According to DFT-LDA, the P21/c monoclinic phase of HfO2 with Mn dopants at 3.12% of cation sites and charge-neutralizing O vacancies at 1.56% of sites (unstressed, disorder represented by a single Hf31MnO63 quasirandom cell) (remark: not checked against measurements) has a shortest edge length of the pseudo-cubic unit cell of 5.057 Å, an intermediate pseudocubic lattice parameter of 5.131 Å and a longest pseudocubic lattice parameter of 5.224 Å. According to r2SCAN meta-GGA, monoclinic (P21/c) Hf0.5Zr0.5O2 with Ba on 3.12% of the cation sites and compensating vacancies on 1.56% of the O sites (clamped to the polar phase's (001) plane at +2% biaxial strain, in its own lowest orientation, one quasi-random Zr16Hf15BaO63 cell) (remark: not checked against measurements) has a shortest edge length of the pseudo-cubic unit cell of 5.156 Å, an intermediate pseudocubic lattice parameter of 5.163 Å and a longest pseudocubic lattice parameter of 5.394 Å. According to r2SCAN+rVV10, C-doped monoclinic HfO2 (P21/c) with 6.25% of cation sites substituted (unstressed, disorder represented by a single Hf30C2O64 quasirandom cell) (remark: not checked against measurements) has a shortest edge length of the pseudo-cubic unit cell of 5.126 Å, an intermediate pseudocubic lattice parameter of 5.137 Å and a longest pseudocubic lattice parameter of 5.291 Å. At the DFT (PBEsol) level, Hf0.5Zr0.5O2 + 12.5 at.% Gd (cation basis), orthorhombic Pbca, antipolar, with 3.12% of O sites empty to balance the dopant charge (unstressed, disorder represented by a single Hf14Zr14Gd4O62 quasirandom cell) (remark: not checked against measurements) shows a shortest edge length of the pseudo-cubic unit cell of 5.065 Å, an intermediate pseudocubic lattice parameter of 5.127 Å and a longest pseudocubic lattice parameter of 5.259 Å.